Computed values

1. W3Mo5 (space group Im-3m): r²SCAN interband ε2 (0.5 eV) 56, interband ε2 (0.75 eV) 33, interband ε2 (1 eV) 26, interband ε2 (1.25 eV) 21, interband ε2 (1.5 eV) 22, interband ε2 (2 eV) 25
2. SnCoYLa2 (space group P4/mmm): r²SCAN interband ε2 (3 eV) 18, interband ε2 (5 eV) 6.9
3. Mn2GdRaO5 (space group P4/mmm): r2SCAN+U interband ε2 (3 eV) 0.79, interband ε2 (5 eV) 2.0
4. Ti4Ge2CO (space group P-3m1): r²SCAN interband ε2 (3 eV) 12, interband ε2 (5 eV) 13
5. KHgAs (space group P63/mmc): r2SCAN+rVV10 interband ε2 (3 eV) 14, interband ε2 (5 eV) 4.2
6. Pd3IrCa2Si4 (space group P-4m2): r²SCAN interband ε2 (0.5 eV) 44, interband ε2 (0.75 eV) 48, interband ε2 (1 eV) 31, interband ε2 (1.25 eV) 34, interband ε2 (1.5 eV) 24, interband ε2 (2 eV) 14
7. Sn2IrMg8 (space group Immm): r²SCAN interband ε2 (3 eV) 18, interband ε2 (5 eV) 3.7
8. Ti8Sn4ON3 (space group P-3m1): r²SCAN interband ε2 (0.5 eV) 57, interband ε2 (0.75 eV) 41, interband ε2 (1 eV) 31, interband ε2 (1.25 eV) 28, interband ε2 (1.5 eV) 21, interband ε2 (2 eV) 18
9. GaZn2Sr3 (space group P4/mmm): r²SCAN interband ε2 (3 eV) 3.9, interband ε2 (5 eV) 4.7
10. URu2Rh (space group P4/mmm): r²SCAN interband ε2 (3 eV) 33, interband ε2 (5 eV) 14
11. AlBe4Fe (space group F-43m): r²SCAN interband ε2 (3 eV) 15, interband ε2 (5 eV) 15
12. Sn2NiCoLa6 (space group I4/mmm): r²SCAN interband ε2 (3 eV) 14, interband ε2 (5 eV) 6.8
13. Pd12Sn3Bi (space group P4/mmm): r²SCAN interband ε2 (3 eV) 12, interband ε2 (5 eV) 6.3
14. Sr3Pd7Sb2 (space group P2/m): r²SCAN interband ε2 (3 eV) 8.9, interband ε2 (5 eV) 4.2
15. RhMo4V5 (space group P4/mmm): r²SCAN interband ε2 (3 eV) 24, interband ε2 (5 eV) 15
16. ordered Mg0.5Zn0.5Ag3 (space group P-6m2): r²SCAN interband ε2 (3 eV) 2.2, interband ε2 (5 eV) 3.8
17. In5Hf3 (space group Cmmm): r²SCAN interband ε2 (3 eV) 19, interband ε2 (5 eV) 10
18. Ir3Rh (space group Pm-3m): r²SCAN interband ε2 (3 eV) 17, interband ε2 (5 eV) 4.9
19. MnMgSc2 (space group P4/mmm): r²SCAN interband ε2 (3 eV) 8.5, interband ε2 (5 eV) 5.7
20. IrV2Nb (space group P4_2/mmc): r²SCAN interband ε2 (3 eV) 18, interband ε2 (5 eV) 11
21. Ga8Au2Rh (space group C2/m): r²SCAN interband ε2 (3 eV) 14, interband ε2 (5 eV) 5.4
22. La2Cu5Ga3 (space group Ibam): r²SCAN interband ε2 (3 eV) 8.4, interband ε2 (5 eV) 7.8
23. Nb5W4Rh (space group P4/mmm): r²SCAN interband ε2 (0.5 eV) 131, interband ε2 (0.75 eV) 84, interband ε2 (1 eV) 60, interband ε2 (1.25 eV) 50, interband ε2 (1.5 eV) 38, interband ε2 (2 eV) 23
24. Ni4LuP2 (space group P4_2/mnm): r²SCAN interband ε2 (3 eV) 9.7, interband ε2 (5 eV) 7.4
25. TiTaNbPd (space group F-43m): r²SCAN interband ε2 (3 eV) 19, interband ε2 (5 eV) 11
26. Sb3As2 (space group R-3m): r2SCAN+rVV10 interband ε2 (3 eV) 2.8, interband ε2 (5 eV) 0.93
27. AlBa2SbAs (space group P2_1/m): r2SCAN+rVV10 interband ε2 (3 eV) 9.5, interband ε2 (5 eV) 7.7
28. Ni2Au2In (space group P4/mbm): r²SCAN interband ε2 (0.5 eV) 58, interband ε2 (0.75 eV) 47, interband ε2 (1 eV) 30, interband ε2 (1.25 eV) 29, interband ε2 (1.5 eV) 31, interband ε2 (2 eV) 20
29. Au5Ag6Pd (space group Immm): r²SCAN interband ε2 (3 eV) 6.8, interband ε2 (5 eV) 4.6
30. NbSb (space group P2_13): r²SCAN interband ε2 (3 eV) 14, interband ε2 (5 eV) 15
31. Sc4C2SbS (space group P-6m2): r²SCAN interband ε2 (3 eV) 7.9, interband ε2 (5 eV) 8.1
32. GaZnCuMn (space group Pmmm): r²SCAN interband ε2 (3 eV) 17, interband ε2 (5 eV) 7.6